Calculated properties

[LDA] post-aragonite CaCO3 (space group Pmmn) (remark: doubtful): orientationally averaged effective hole mass (harmonic average) = 1.380 m_e
[PBEsol] BrLaSe (space group Pnma, #62): orientationally averaged effective hole mass (harmonic average) = 0.544 m_e